{"formula": "HfZrTa2Ge2", "sg": "I4mm", "xc": "r²SCAN+SOC", "average volume per atom [Å^3/atom]": 18.4}
{"formula": "trigonal Ga3InNSb3", "sg": "P3m1, trigonal", "xc": "HISS", "average volume per atom [Å^3/atom]": 25.3}
{"formula": "Y3PdAl5", "sg": "P-62m", "xc": "DFT-PBEsol", "average volume per atom [Å^3/atom]": 20.2}
{"formula": "hexagonal Ga3AuPd2Mg3", "sg": "P-62m, hexagonal", "xc": "DFT-PBEsol", "average volume per atom [Å^3/atom]": 16.6}